Compound; System; Theory; Remark; Fermi contact hyperfine parameter a of ¹¹⁵In [MHz]; Anisotropic ¹¹⁵In hyperfine interaction constant b (A∥ = a + 2b) [MHz]
zinc-blende InP; H in an interstitial position (H_i), charge 0, spin 1/2, about C3v symmetry, nucleus: In with 4 P at 2.54 to 2.57 Å and 1 H at 2.77 Å, 4.22 Å from the atom with the most spin, mean of 3 alike; HSE06; "this charge is never the stable one; the isotropic part lacks core polarization"; 194; 5.61